First-principles data

At the HSE06 on r²SCAN geometries level, the 24 Zn atoms in amorphous phase of InGaZnO4 (270 K/ps quench) (defect-free, quenched sample 5) (remark: such values missed their lab check; a learned potential made the glass) shows a ⁶⁷Zn C_Q magnitude averaged over all sites of 22.9 MHz, an average magnitude of C_Q(⁶⁷Zn) for the 21 Zn atoms bonded to 4 O of 22.9 MHz and an average magnitude of C_Q(⁶⁷Zn) for the 3 Zn atoms bonded to 5 O of 23.1 MHz.